HfSrS₃ in R3c
functional: r2SCAN + spin-orbit coupling
spin-orbit-induced spin splitting in the valence band: 0.00 meV
k-linear spin-splitting coefficient of the valence band: 0.13 eV Å
conduction-band split-off energy: 0.21 eV
conduction band spin-splitting energy: 24 meV
conduction band spin splitting parameter αc: 0.40 eV Å

LiAgBr4 in C2/c
functional: r2SCAN + spin-orbit coupling
spin-orbit-induced spin splitting in the valence band: 0.00 meV
k-linear spin-splitting coefficient of the valence band: 0.00 eV Å
conduction band spin-splitting energy: 0.00 meV
conduction band spin splitting parameter αc: 0.00 eV Å

CdCa₃Br₈ in R-3m
functional: r2SCAN + spin-orbit coupling
spin-orbit-induced spin splitting in the valence band: 0.00 meV
k-linear spin-splitting coefficient of the valence band: 0.00 eV Å
conduction band spin-splitting energy: 0.00 meV
conduction band spin splitting parameter αc: 0.00 eV Å

Y₁₃Lu₃O₂₄ in P1
functional: r2SCAN + spin-orbit coupling
spin-orbit-induced spin splitting in the valence band: 17 meV
conduction band spin-splitting energy: 0.00 meV

Hg₃Se₂F₂ in I2₁3
functional: r2SCAN + spin-orbit coupling
spin-orbit-induced spin splitting in the valence band: 21 meV
k-linear spin-splitting coefficient of the valence band: 0.15 eV Å
conduction band spin-splitting energy: 0.00 meV

CdInAlTeSe3 in P1
functional: r2SCAN + spin-orbit coupling
spin-orbit-induced spin splitting in the valence band: 0.00 meV
k-linear spin-splitting coefficient of the valence band: 0.13 eV Å
conduction band spin-splitting energy: 0.00 meV
conduction band spin splitting parameter αc: 0.23 eV Å

InF₂ in C2/m
functional: r2SCAN + spin-orbit coupling
spin-orbit-induced spin splitting in the valence band: 0.00 meV
k-linear spin-splitting coefficient of the valence band: 0.00 eV Å
conduction band spin-splitting energy: 0.00 meV
conduction band spin splitting parameter αc: 0.00 eV Å

Li₂O₂ in R3m
functional: r2SCAN + spin-orbit coupling
spin-orbit-induced spin splitting in the valence band: 0.00 meV
conduction band spin-splitting energy: 0.00 meV